Calculated properties

The (001) surface plane of HfCu$_{2}$S$_{2}$Se [C2/m] (19.9 Å slab) was studied in PBEsol, where its VBM depth below vacuum equals 4.51 eV.
Within r²SCAN, the (110) surface plane of CsIF [I4/mmm] (12.3 Å slab) is found to have a VBM depth below vacuum of 5.39 eV.
Within HSE06, the (010) surface of Cs2Pb2STe2 [C2/m] (10.5 Å film) is found to have a VBM depth below vacuum of 3.90 eV.
The (100) surface plane of CdLiPSe$_{4}$ [I-4] (15.4 Å slab) was studied in PBEsol, where its VBM depth below vacuum equals 5.75 eV.
Within LDA, the (100) surface plane of PdRb$_{2}$N$_{2}$O$_{4}$Cl$_{2}$ [Cmce] (7.6 Å slab) is found to have a VBM depth below vacuum of 5.40 eV.
Within r2SCAN+SOC, the (110) surface plane of PbSrSe$_{2}$ [P4/mmm] (12.3 Å slab) is found to have a VBM depth below vacuum of 4.35 eV.
An ultrathin sheet of Bi$_{2}$Sb$_{2}$S$_{3}$Se$_{3}$ was studied in PBEsol (remark: doubtful), where its VBM depth below vacuum equals 5.57 eV.
Within r²SCAN, the (100) surface plane of Cs$_{2}$SbOF$_{5}$ [I4mm] (12.6 Å slab) is found to have a VBM depth below vacuum of 6.27 eV.
Within r²SCAN, an ultrathin sheet of BSe [R3m] (1 ML) is found to have a VBM depth below vacuum of 5.89 eV.
Within r²SCAN, the (100) surface of Sr2CeO4 [Pbam] (6.1 Å film) is found to have a VBM depth below vacuum of 4.87 eV.
Within PBEsol, a (11-20) film of HgAsP (about 9 Å thick (on the ordered crystal's own axes), with N for the outermost P) is found to have a VBM depth below vacuum of 4.89 eV.
The (010) surface of Cd5S3SeTe [Imm2] (8.5 Å film) was studied in r²SCAN, where its VBM depth below vacuum equals 5.55 eV.
Within HISS, the (010) surface plane of Sr$_{4}$BaO$_{5}$ [C2/m] (3.7 Å slab) is found to have a VBM depth below vacuum of 4.43 eV.
An ultrathin sheet of InSnS$_{2}$Br [P2$_{1}$/m] (1 ML) was studied in rev-vdW-DF2, where its VBM depth below vacuum equals 6.32 eV.
Within optB88-vdW, the (010) surface plane of BaC$_{2}$ [C2/c] (4.7 Å slab) is found to have a VBM depth below vacuum of 4.49 eV.
The (10-10) surface plane of NaN$_{3}$ [R-3m] (7.4 Å slab) was studied in HSE06, where its VBM depth below vacuum equals 4.78 eV.